{"formula": "rhombohedral Cr2 Hf1 N4 Zr1", "sg": "R3m, No. 160", "case": "carbon-on-nitrogen substitution (C_N) (site 4 of 8), 12.5% C doping", "xc": "HSE06", "net magnetic moment of the simulation cell (spin only) [μB]": 9.189, "highest spin moment of any atom [μB]": 2.543}
{"formula": "tetragonal O4 Sn1 Sr2", "sg": "P4_2/ncm, No. 138", "case": "arsenic-on-tin substitution (As_Sn), on 1 of 4 sublattice sites", "xc": "EV93", "remark": "doubtful", "net magnetic moment of the simulation cell (spin only) [μB]": 0.112, "highest spin moment of any atom [μB]": 0.026}
{"formula": "rhombohedral Cl6 In2 Rb1 Y1", "sg": "R3, No. 146", "case": "neutral missing indium atom (v_In) (site 1 of 2), 30-atom host supercell", "xc": "r²SCAN", "net magnetic moment of the simulation cell (spin only) [μB]": 1, "highest spin moment of any atom [μB]": 0.209}
{"formula": "trigonal Cd4 S5 Te3 Zn4", "sg": "P3m1, No. 156", "case": "neutral missing zinc atom (v_Zn) (next to 3 S and 1 Te), 48-atom host supercell", "xc": "WC", "remark": "doubtful: the moment doesn't fit the electron count, so bands are partly filled on this k-mesh", "net magnetic moment of the simulation cell (spin only) [μB]": 1.111, "highest spin moment of any atom [μB]": 0.217}
{"formula": "monoclinic Al5 As7 Ga2", "sg": "Cm, No. 8", "case": "neutral arsenic self-interstitial (As_i), 42-atom host supercell", "xc": "r²SCAN+D3(BJ)", "net magnetic moment of the simulation cell (spin only) [μB]": 1, "highest spin moment of any atom [μB]": 0.325}
{"formula": "Mg3GaAlN4", "sg": "Cc", "case": "neutral Ga vacancy, 36-atom cell", "xc": "r²SCAN", "remark": "doubtful", "net magnetic moment of the simulation cell (spin only) [μB]": 3}
{"formula": "K2SrSnBr6", "sg": "R3", "case": "Te substituting for Br (site 2 of 2), 16.7% Te", "xc": "PBEsol", "remark": "doubtful", "net magnetic moment of the simulation cell (spin only) [μB]": 0.500, "highest spin moment of any atom [μB]": 0.236}
{"formula": "CsCuC2", "sg": "P42/mmc", "case": "neutral C vacancy, 32-atom cell", "xc": "r²SCAN", "net magnetic moment of the simulation cell (spin only) [μB]": 2}